Simulation summary

amorphous InZnO_x (In/Zn = 5/1), H atom (neighbours In at 1.87 Å (which has 4 O), In at 2.03 Å (5 O); nearest O at 2.63 and 2.63 Å) at interstitial H (charge -1; as H on metal; nearest metals In at 1.9 Å, In at 2.0 Å, In at 2.7 Å, In at 2.9 Å and In at 3.4 Å) by HSE06 on r2SCAN geometries (remark: such values missed their lab check, which had only other elements; a learned potential made the glass; usually not the lowest form at this charge; includes a lasting rearrangement of the glass) => quadrupolar coupling C_Q(²H) 0.050 MHz, EFG asymmetry parameter η 0.37
a-Si3N4 with 4.3 NH2/nm² and 4.3 NH/nm², inhibitor layer of chlorotrimethylsilane (bound by SiMe3Cl + H* → SiC3H9* + HCl), 1.16 nm² supercell by HSE06-D3(BJ)//r2SCAN+rVV10 (remark: r2SCAN+rVV10 missed its lab check on layers' densities and losses; one patch of a glass that a learned potential made; the slab has a lower form; this layer may not form) => ΔE_rxn per added molecule, 0 → 0.9 nm⁻² -0.01 eV, ΔE_rxn per added molecule, 0.9 → 1.7 nm⁻² 0.02 eV